Simulation summary

BaO5SrY2 [P-1] (+1.5% biaxial strain parallel to (001)) was studied in GGA-PBEsol, where its E_strain equals 3.274 meV atom⁻¹ and its mean in-plane stress (negative in compression) equals 2.179 GPa.
Experimentally, CaF2 (Fm-3m) has an exciton binding energy of 1 eV (single crystal, from exciton peak to conduction band bottom, spectra accuracy about 0.6 eV, X-ray emission/quantum yield spectra) and a refractive index of 1.434 (fluorspar, at 589 nm). calcium difluoride (CaF2) [Fm-3m] was studied in HSE06+BSE, where its binding energy of the lowest Q = 0 exciton equals 1.325 eV, its energy of the lowest optically active exciton equals 8.271 eV and its n(589 nm) with excitonic effects equals 1.571.
Within r²SCAN, PbHg4SeTe4 [Imm2] is found to have a hole conductivity effective mass (directional harmonic mean) of 2.313 m0.
Al8CaY3 [R3m] (-2% biaxial strain parallel to (0001)) was studied in AM05, where its density of electronic states g(E) within roughly 0.4 eV on either side of the Fermi level equals 0.540 states/eV per atom.
Ge3Li4Sr [P4/mmm] was studied in LDA (remark: doubtful: it includes the strain energy of another functional's geometry), where its formation enthalpy equals -0.33 eV atom⁻¹.
Within EAM (force field), Co4PdPt3 [P-6m2] is found to have a second-order elastic constant C44 of 54.12 GPa, a Hill-averaged Poisson ratio of 0.383, a longitudinal wave velocity of the polycrystalline aggregate of 4.507 km s⁻¹, a polycrystalline shear wave velocity of 1.961 km s⁻¹ and a Debye temperature derived from elastic moduli of 282.0 K.
AsO6SrTa [P312] was studied in GGA-PBEsol (remark: without LO-TO splitting), where its ω_max(Γ) equals 748 cm⁻¹.
MnCu14Ge [P4/mmm] was studied in LDA, where its calculated Eg equals 0.00 eV.